Simulation summary

With r2SCAN+U, we obtain for LiCu3Ti2O6 (#12) a shear elastic modulus of 47 GPa and a Young's modulus of 126 GPa. With r2SCAN+rVV10, we obtain for the (010) surface of Hf4Zr6Ir9AuGe2Sb8 (#8) a work function of 4.14 eV. Calculations on Ag2Zn2GeSiTe6 (P21) with r2SCAN meta-GGA yield a shear elastic modulus of 12 GPa and a Young's modulus of 32 GPa. With r2SCAN meta-GGA, we obtain for the (111) surface of CaAgI3 (C2/m) a γ_surf of 0.14 J/m^2. With r2SCAN meta-GGA, we obtain for Li2SiP2 (#43) a volumetric mass density of 1.99 g/cm^3, a decomposition energy ΔEd (compound minus competing phases) of 21 meV atom⁻¹ and a cohesion energy of 3.52 eV per atom. With r2SCAN meta-GGA, we obtain for the (101) surface of FeNi2 (I4/mmm) a work function of 4.41 eV. With r2SCAN meta-GGA, we obtain for AlB4P4N (#160) a mean atomic volume of 11.6 Å^3/atom. Calculations on PbSnTe2 (#166) with perturbation theory (r2SCAN) yield an ion-clamped dielectric constant passed to AMSET of 33.4. Calculations on RbAsP2O7 (#5) with HSE06 hybrid DFT yield a calculated smallest direct band-gap energy Eg,dir of 6.30 eV and a calculated energy gap including spin-orbit interaction of 6.23 eV. With DFT (PBEsol), we obtain for ZnGa3 (#221) a B0 of 65 GPa. With Boltzmann equation in r2SCAN+U, we obtain for NaPb2Mg2V3O12 (#142) (temperature: 300) a mean fractional phonon linewidth ⟨Γ/ω⟩ at T = 300 K from r²SCAN+U of 4.7 % and a proportion of κ_lat carried by intermode tunnelling at 300 K calculated with r2SCAN+U of 59 %. With r2SCAN meta-GGA, we obtain for tetragonal ZrOS (P4/nmm) a net magnetization of 0.00 Bohr magnetons per atom.